{"compound": "NiRuSc2", "space_group": "P4/mmm", "system": "(110) surface plane, 9.0 Å thick", "method": "BEEF-vdW", "remark": "doubtful: it includes the strain energy of another functional's geometry", "E_surf [J/m^2]": 1.79}
{"compound": "Ru2Y4Mg3", "space_group": "P2/m", "system": "(110) surface plane, 3.4 Å thick", "method": "SevenNet-0 (machine-learned potential)", "E_surf [J/m^2]": 0.87}
{"compound": "Hf2As", "space_group": "P-62m", "system": "(10-10) surface plane, 12.5 Å thick", "method": "r²SCAN+SOC", "E_surf [J/m^2]": 1.47}
{"compound": "SrRu2Ge2", "space_group": "I4/mmm", "system": "(101) surface, 7.9 Å film", "method": "OFR2", "remark": "doubtful: it includes the strain energy of another functional's geometry", "E_surf [J/m^2]": 1.68}
{"compound": "Ga3NP2", "space_group": "Imm2", "system": "(010) surface plane, 16.4 Å thick", "method": "PET-OMAD-S (machine-learned potential)", "E_surf [J/m^2]": 0.87}
{"compound": "Hg2CdSeTe2", "space_group": "Imm2", "system": "(100) surface plane, 9.0 Å thick", "method": "DFT (r2SCAN)", "E_surf [J/m^2]": 0.20}
{"compound": "WNbTa2C4", "space_group": "R3m", "system": "(11-20) surface plane, 4.7 Å thick", "method": "DFT (r2SCAN)", "E_surf [J/m^2]": 3.24}
{"compound": "β-MoGe2", "space_group": "I4/mmm", "system": "(100) surface plane, 4.9 Å thick", "method": "DFT (PBEsol)", "E_surf [J/m^2]": 1.98}